Simulation summary

| crystal | system | functional | remark | result |
|---|---|---|---|---|
| amorphous indium-zinc oxide (1:1 In:Zn) | Zn atom (neighbours O at 1.93, 1.97 and 2.20 Å; H at 1.59 Å; nearest metal Zn at 2.78 Å; 1.59 Å from the defect) at an O vacancy with one H 2.2 Å away (charge -1; as H on metal; the missing O was bonded to 2 In and 1 Zn; the metals nearest to the vacant site are In at 1.6 Å, In at 1.8 Å, Zn at 2.3 Å, In at 3.2 Å and In at 3.3 Å) | HSE06 on r2SCAN geometries | such values missed their lab check; a learned potential made the glass; the structure isn't a minimum in HSE06; it may ionize in a larger cell; metals trap two of the electrons, and in HSE06 such forms are almost never as stable as charge +1 | ⁶⁷Zn NMR quadrupolar coupling parameter C_Q 34.0 MHz; electric-field-gradient (EFG) asymmetry η 0.49 |
| amorphous gallium-zinc oxide (2:1 Ga:Zn) | Zn atom (bonded to 4 O at 1.94 to 2.08 Å), defect-free, quenched sample 3 | r2SCAN with semicore states | such values missed their lab check; a learned potential made the glass | ⁶⁷Zn NMR quadrupolar coupling parameter C_Q 13.6 MHz |